Calculated properties

compound; symmetry; theory; result
monoclinic Li2B2S7; #15; r²SCAN; "mh* along b 1.4 mₑ; m* of holes at 7° from the a-axis 2.4 mₑ; effective hole mass along a direction tilted 7° from the normal to the a–b plane 5.7 mₑ"
Mg3AgAu; C2/m; r²SCAN; "ε2 at 3 eV excluding the intraband (Drude) term 5.2; ε2 at 5 eV excluding the intraband (Drude) term 2.1"
tetragonal Ti2PdPt; #123; r²SCAN; volume per atom 15.4 A^3/atom
monoclinic La2GaSi2; #12; r²SCAN; density of states at the Fermi energy 0.30 per eV per atom